DFT results

## NbVO4 [P21/c]
r2SCAN+SOC results
μ_orb of Nb (spins ∥ [1 0 −0.29]): -0.003 μ_B
μ_orb of V (spins ∥ [1 0 −0.29]): -0.036 μ_B

## BaSrBiFeO6 [F-43m]
r2SCAN+SOC results
orbital magnetic moment of iron with spins along c: 0.016 μ_B

## Fe4Ni5Pt2 [C2/m]
r2SCAN+SOC results
μ_orb of Pt (spins ∥ [−0.27 0 1]): 0.081 μ_B
orbital magnetic moment of platinum with spins along the b axis: 0.086 μ_B

## Hf2MnGa2 [C2/m]
r2SCAN+SOC results
orbital magnetic moment of manganese with spins along [302]: -0.014 μ_B
orbital magnetic moment of manganese with spins along the b axis: -0.015 μ_B